{"compound": "AlFe5Si4", "space_group": "No. 123", "method": "DFT-r2SCAN", "√⟨v_F²⟩ [10⁵ m/s]": 5.83, "a-axis plasma energy ħω_p [eV]": 4.38, "ω_p,b [eV]": 4.38, "plasma frequency for light polarized along c [eV]": 3.20}
{"compound": "CuNi6Ti", "space_group": "No. 123", "method": "DFT-r2SCAN", "√⟨v_F²⟩ [10⁵ m/s]": 2.89, "a-axis plasma energy ħω_p [eV]": 3.77, "ω_p,b [eV]": 3.77, "plasma frequency for light polarized along c [eV]": 4.14}
{"compound": "AgIn3", "space_group": "No. 166", "method": "DFT-r2SCAN", "√⟨v_F²⟩ [10⁵ m/s]": 12.33, "a-axis plasma energy ħω_p [eV]": 8.58, "ω_p,b [eV]": 8.58, "plasma frequency for light polarized along c [eV]": 6.13}
{"compound": "RuTi3", "space_group": "No. 71", "method": "DFT-r2SCAN", "√⟨v_F²⟩ [10⁵ m/s]": 3.00, "a-axis plasma energy ħω_p [eV]": 4.48, "ω_p,b [eV]": 3.71, "plasma frequency for light polarized along c [eV]": 3.56}
{"compound": "Ge3V5", "space_group": "No. 140", "method": "DFT-r2SCAN", "√⟨v_F²⟩ [10⁵ m/s]": 1.73, "a-axis plasma energy ħω_p [eV]": 1.22, "ω_p,b [eV]": 1.22, "plasma frequency for light polarized along c [eV]": 0.93}
{"compound": "BaKO6Ta2", "space_group": "No. 225", "method": "DFT-r2SCAN", "√⟨v_F²⟩ [10⁵ m/s]": 6.71, "a-axis plasma energy ħω_p [eV]": 3.97, "ω_p,b [eV]": 3.97, "plasma frequency for light polarized along c [eV]": 3.97}
{"compound": "hexagonal Laves phase Be2V", "method": "DFT-r2SCAN", "√⟨v_F²⟩ [10⁵ m/s]": 2.38}
{"compound": "beta-BMo", "space_group": "No. 63", "method": "DFT-r2SCAN", "√⟨v_F²⟩ [10⁵ m/s]": 6.62, "a-axis plasma energy ħω_p [eV]": 6.10, "ω_p,b [eV]": 6.77, "plasma frequency for light polarized along c [eV]": 7.65}